1. Au2 Co1 Zn5(100) slab in I4/mmm, film 7.9 angstroms in thickness: DFT-LDA (remark: doubtful: it includes the strain energy of another functional's geometry) specific surface energy 1.86 J/m^2
2. Au1 Ti2(001) slab in I4/mmm, film 16.7 angstroms in thickness: HSE03 (remark: doubtful: it includes the strain energy of another functional's geometry) specific surface energy 3.13 J/m^2
3. Au2Ag3Cu2 in Cmmm, (110) surface, 12.0 Å film: HSE (remark: doubtful: it includes the strain energy of another functional's geometry) specific surface energy 1.01 J/m^2
4. Rh2O3(II)-type Fe2O3(100) slab, film 13.8 angstroms in thickness: MACE-MPA-0 (machine-learned potential) specific surface energy 0.84 J/m^2 [expt.: Fe2O3 (haematite, R-3c): mean surface energy = 1.357 J/m² (surface free energy in vacuo)]
5. NbW3Mo2 in P4/mmm, (101) surface, 12.0 Å film: WC (remark: doubtful: it includes the strain energy of another functional's geometry) specific surface energy 3.80 J/m^2
6. Al4 Cr1(001) slab in I4/m, film 10.3 angstroms in thickness: GGA-PBEsol (remark: doubtful) specific surface energy 1.76 J/m^2
7. Ca1 Pb2 Te3(11-20) slab in P-3m1, film 11.3 angstroms in thickness: r2SCAN+SOC (remark: doubtful: it includes the strain energy of another functional's geometry) specific surface energy 0.45 J/m^2
8. As1 Au1 Ca1(11-20) slab in P-6m2, film 10.8 angstroms in thickness: BEEF-vdW (remark: doubtful: it includes the strain energy of another functional's geometry) specific surface energy 0.69 J/m^2
9. Au1 Pt3(110) slab in Pmmm, film 4.6 angstroms in thickness: AM05 (remark: doubtful: it includes the strain energy of another functional's geometry) specific surface energy 1.91 J/m^2
10. In1 Zn1 Zr2(110) slab in P4/mmm, film 4.3 angstroms in thickness: r²SCAN specific surface energy 1.47 J/m^2
11. Al(110) slab in I4/mmm, film 16.0 angstroms in thickness: PET-OMAD-S (machine-learned potential) (remark: doubtful) specific surface energy 1.07 J/m^2 [expt.: Al (Fm-3m): mean surface energy = 1.14 J/m² (at 23-32% of melting temperature, possibly oxidized surface, void annealing)]
12. Co4 Fe1(110) slab in I4/m, film 4.4 angstroms in thickness: GGA-PBEsol specific surface energy 2.92 J/m^2